SnTlYI₆ (space group P312, No. 149) / r²SCAN+SOC / formation energy per atom -1.2 eV atom⁻¹
SrNiF6 (space group R-3), on the lattice of CaNiF6 / GW (G₀W₀@PBE) / theoretical VBM–CBM gap 4.5 eV